DFT results

According to HSE06, a Pt_Co center in Zr₆CoSi₂ [P31m, #157] (sublattice concentration 1/6) has a substitutional energy of -2.30 eV.
At the PBEsol level, a Si_P center (site 1 of 2) in SnPSe₃ [Pc, #7] (sublattice concentration 1/8) shows a substitutional energy of -0.35 eV.
At the PBEsol level, an As_Ge center (site 2 of 2) in Pd₂Ge [P31m, #157] (sublattice concentration 1/9) shows a substitutional energy of 0.42 eV.
According to HSE06, Cu substituting for Mg in Ca2MgO3 [P-3m1] (1 in 4) has a substitutional energy of 4.56 eV.
According to PET-MAD-S 1.6 (machine-learned potential), I substituting for Te in Pb4S2SeTe [P-1] (1 in 4) has a substitutional energy of -0.13 eV.
According to LDA, a Cl_S center (site 2 of 2) in AgAlS₂ [Pna2₁, #33] (sublattice concentration 1/16) (remark: doubtful: it includes the strain energy of another functional's geometry) has a substitutional energy of 1.74 eV.
According to HSE06+D3(BJ), an As_Se center (site 4 of 4) in TaW₃S₄Se₄ [Cm, #8] (sublattice concentration 1/8) (remark: doubtful: it includes the strain energy of another functional's geometry) has a substitutional energy of 1.92 eV.
At the rSCAN level, a P_Se center (site 3 of 3) in Sb₂Se₃ [P2₁/m, #11] (sublattice concentration 1/24) (remark: doubtful: it includes the strain energy of another functional's geometry) shows a substitutional energy of 1.21 eV.
According to SevenNet-0 (machine-learned potential), an Ag_Pd center (15-fold site) in V₃Pd₄ [Cmmm, #65] (sublattice concentration 1/16) has a substitutional energy of 0.85 eV.
At the PBEsol level, a Cl_Ge center in antifluorite Mg₂Ge [Fm3̄m, #225] (sublattice concentration 1/16) shows a substitutional energy of 0.35 eV.
According to r2SCAN+D3(BJ), a Ge_Se center (site 2 of 2) in NbSe₂ [P6₃/mmc, #194] (sublattice concentration 1/32) (remark: doubtful) has a substitutional energy of 2.79 eV.
According to optB88-vdW, a Bi_Nb center in Ba₂LaNbO₆ [C2/m, #12] (sublattice concentration 1/4) (remark: doubtful: it includes the strain energy of another functional's geometry) has a substitutional energy of 7.79 eV.
According to PBEsol, a Fe_Ir center in ScHfIr₂ [P4/mmm, #123] (sublattice concentration 1/16) has a substitutional energy of 1.23 eV.
According to r2SCAN, a N_Ge center in GeSi₁₁ [R3, #146] (sublattice concentration 1/4) has a substitutional energy of 1.44 eV.
According to r2SCAN, a P_Te center in Y₄C₂Te [P2₁/m, #11] (sublattice concentration 1/4) has a substitutional energy of -0.19 eV.
At the r2SCAN level, a Na_Ca center in CaYSe₂ [P4/mmm, #123] (sublattice concentration 1/8) shows a substitutional energy of 0.63 eV.
At the PBEsol level, Zn substituting for Au in Au2AgIn2Sn [P-4m2] (1 in 8) shows a substitutional energy of 0.57 eV.
At the r2SCAN+SOC level, a Nb_V center in Zr₂V₃Cr [R3̄m, #166] (sublattice concentration 1/12) shows a substitutional energy of 0.10 eV.
According to r2SCAN, an Ag_Ca center (4-fold site) in Ca₃SnF₂ [Cmcm, #63] (sublattice concentration 1/12) has a substitutional energy of 2.95 eV.
At the r2SCAN level, a Na_Al center in NiAs-type AlAs [P6₃/mmc, #194] (sublattice concentration 1/18) shows a substitutional energy of 0.94 eV.
At the PBEsol level, a Cr_Mn center in MnCuZn₆ [P4/mmm, #123] (sublattice concentration 1/4) shows a substitutional energy of 0.47 eV.
According to GAM, a Sn_Al center in VNi₂Al [Fm3̄m, #225] (sublattice concentration 1/8) has a substitutional energy of 0.47 eV.
According to r2SCAN+rVV10, a Pd_Ni center (3-fold site) in Ti₄NbNi₃Ge₄ [Pm, #6] (sublattice concentration 1/6) has a substitutional energy of -0.24 eV.
At the PBEsol level, an As_Se center in RbFeSe₂ [C2/c, #15] (sublattice concentration 1/16) shows a substitutional energy of 1.45 eV.
At the PET-OMat-S (machine-learned potential) level, V substituting for Ta (site 2 of 4) in Ta4WC2N3 [P3m1] (1 in 16) shows a substitutional energy of 0.28 eV.
According to r2SCAN, Sb substituting for Ge in GaGe2Bi [I-42d] (1 in 16) has a substitutional energy of 0.11 eV.
At the PBEsol level, a Cs_K center in K₂B₂ZrO₆ [R3̄m, #166] (sublattice concentration 1/8) shows a substitutional energy of 0.43 eV.
According to SevenNet-0 (machine-learned potential), an As_Te center in Pb₂CdSeTe₂ [P3̄m1, #164] (sublattice concentration 1/8) has a substitutional energy of 0.95 eV.
According to PET-MAD-S 1.6 (machine-learned potential), a Ge_Sn center (site 5 of 5) in Zr₄NbNi₅Sn₅ [R3m, #160] (sublattice concentration 1/15) has a substitutional energy of -0.10 eV.
At the HSE06 level, an Al_Ge center (10-fold site) in ordered Hf₀.₂₅Ti₀.₇₅Ge₀.₅Si₁.₅ [C2, #5] (sublattice concentration 1/6) (remark: doubtful: it includes the strain energy of another functional's geometry) shows a substitutional energy of 0.15 eV.
According to r2SCAN, a Mg_Pb center in beta-PbO₂ [P4₂/mnm, #136] (sublattice concentration 1/8) has a substitutional energy of -0.03 eV.
According to LDA, a Fe_Ru center in Ti₃MoRu₂ [P4/mmm, #123] (sublattice concentration 1/8) (remark: doubtful: it includes the strain energy of another functional's geometry) has a substitutional energy of 0.62 eV.